DFT results

Mg2YAu (space group F-43m), neutral Y vacancy, 32-atom cell, from the pure elements / DFT-r2SCAN / energy of formation: -0.58 eV
β1-K2UF6, Vac_F× (5-fold site), 27-atom supercell, referenced to the pure elements / DFT-PBEsol / energy of formation: 4.75 eV